crystal  symmetry  case  expt.  method  WF [eV]
Ca4Fe9O17  C2  (110) surface, ending in O over Ca, FeO, Ca, O and O  -  DFT-r2SCAN  2.93
CoPt(1 0 0) slab  Pmma  top layer CoPt, then CoPt  -  DFT-r2SCAN  5.13
Sc3Se(1 0 0) slab  Cmcm  top layer Sc3Se, then Sc3Se  -  DFT-r2SCAN  3.11
L21 SmAu2In(1 0 0) slab  -  top layer 2 Au, then SmIn  -  DFT-r2SCAN  4.59
Pd2ZrGa  Fm-3m  (111) surface, ending in Pd over Zr  -  DFT-r2SCAN  4.23
LaNiC2(1 1 1) slab  Amm2  top layer Ni, then La  -  DFT-r2SCAN  2.58
Ag6CoF12(0001) slab  R-3  top layer 3 F, then 3 F and 3 Ag  -  DFT-r2SCAN  6.62
MnNb3Se6(0001) slab  P6322  top layer Mn, then 3 Se  -  DFT-r2SCAN  3.32
BaP10(0 1 1) slab  Cmc21  top layer 2 P, then 2 P and Ba  -  DFT-r2SCAN  4.47
YMnRuGe2(1 0 3) slab  I-4m2  top layer Mn, then Ge  -  DFT-r2SCAN  3.86
CaPt2O4  P42/mmc  (210) surface, ending in 2 O (out of PtO4) over Pt (out of CaPt2), PtO2 (out of PtO4) and PtO4  -  DFT-r2SCAN  6.65
PdAuSe4  P2/m  (10-1) surface, ending in half a plane of Pd over Se  -  DFT-r2SCAN  5.38
NbGa2Al(0 0 1) slab  I-4m2  top layer NbGa, then GaAl  -  DFT-r2SCAN  4.39
CaAu5(1 1 0) slab  F-43m  top layer 2 Au, then CaAu3  -  DFT-r2SCAN  4.81
Sr3Nb4O12  Im-3  (110) surface, ending in half a plane of O over O  -  DFT-r2SCAN  3.00
CePdGa3(1 0 1) slab  Cmcm  top layer Ga, then CePdGa  -  DFT-r2SCAN  4.10
CrSi(1 1 1) slab  P213  top layer Si, then 3 Cr  CrSi (P213): work function 3.47 eV (298 K)  DFT-r2SCAN  4.66
antiperovskite Co3InN(1 1 1) slab  -  top layer N, then Co3In  -  DFT-r2SCAN  5.11
TiNb3S6(10-10) slab  P6322  top layer a half layer of Nb2S4, then TiNb2S4  -  DFT-r2SCAN  4.41
GaGeSb(01-11) slab  P-3m1  top layer GaGeSb, then GaGeSb  -  r2SCAN+rVV10  4.96
antiperovskite Mn3PdN  Pm-3m  (100) surface, ending in Mn2N over MnPd  -  DFT-r2SCAN  3.65
Tb3Co11B4(10-11) slab  P6/mmm  top layer Co, then TbCo3B  -  DFT-r2SCAN  3.99
Ti3MoN4  Pm-3m  (210) surface, ending in TiMoN2 over Ti2N2  -  DFT-r2SCAN  3.36
W2FeB2(1 1 0) slab  P4/mbm  top layer a half layer of B, then W2B2  -  DFT-r2SCAN  4.91